DFT results

Crystal  Space group  Functional  Result
Ti2SiN  P63/mmc  r²SCAN  ratio of the second-greatest to the greatest of the three principal plasma energies 1; share of sunlight that a flat surface absorbs 42 %; transmittance of daylight through a film 10 nm thick 22 %; plasmonic quality −ε1/ε2 at 532 nm 0.00; reflectance at 532 nm 53 %; contrast of the reflectance between polarisations at 532 nm 10 points
YCoAl2  Cmcm  r²SCAN  ratio of the second-greatest to the greatest of the three principal plasma energies 0.86; share of sunlight that a flat surface absorbs 44 %; transmittance of daylight through a film 10 nm thick 25 %; plasmonic quality −ε1/ε2 at 633 nm 0.00; reflectance at 633 nm 51 %; contrast of the reflectance between polarisations at 633 nm 10 points
bismuth indium telluride (BiIn2Te3)  Immm  r2SCAN+rVV10  ratio of the second-greatest to the greatest of the three principal plasma energies 0.86; share of sunlight that a flat surface absorbs 36 %; transmittance of daylight through a film 10 nm thick 18 %; plasmonic quality −ε1/ε2 at 633 nm 0.16; reflectance at 633 nm 60 %; contrast of the reflectance between polarisations at 633 nm 12 points
intermetallic ErNiAl4  Cmcm  r²SCAN  ratio of the second-greatest to the greatest of the three principal plasma energies 0.88; share of sunlight that a flat surface absorbs 38 %; transmittance of daylight through a film 10 nm thick 17 %; plasmonic quality −ε1/ε2 at 633 nm 0.00; reflectance at 633 nm 57 %; contrast of the reflectance between polarisations at 633 nm 4 points
AlHf2C MAX phase  -  r²SCAN  ratio of the second-greatest to the greatest of the three principal plasma energies 1; share of sunlight that a flat surface absorbs 49 %; transmittance of daylight through a film 10 nm thick 34 %; plasmonic quality −ε1/ε2 at 633 nm 0.00; reflectance at 633 nm 47 %; contrast of the reflectance between polarisations at 633 nm 11 points
gallium titanium nitride (GaTi3N2)  P63/mmc  r²SCAN  ratio of the second-greatest to the greatest of the three principal plasma energies 1; share of sunlight that a flat surface absorbs 39 %; transmittance of daylight through a film 10 nm thick 23 %; plasmonic quality −ε1/ε2 at 633 nm 0.33; reflectance at 633 nm 63 %; contrast of the reflectance between polarisations at 633 nm 0 points
HfCu6Al6  Immm  r²SCAN  ratio of the second-greatest to the greatest of the three principal plasma energies 0.84; share of sunlight that a flat surface absorbs 38 %; transmittance of daylight through a film 10 nm thick 21 %; plasmonic quality −ε1/ε2 at 633 nm 0.09; reflectance at 633 nm 58 %; contrast of the reflectance between polarisations at 633 nm 10 points
intermetallic Ni3CuBe2  P4/mmm  r2SCAN+rVV10  ratio of the second-greatest to the greatest of the three principal plasma energies 0.98; share of sunlight that a flat surface absorbs 34 %; transmittance of daylight through a film 10 nm thick 25 %; plasmonic quality −ε1/ε2 at 633 nm 0.49; reflectance at 633 nm 65 %; contrast of the reflectance between polarisations at 633 nm 9 points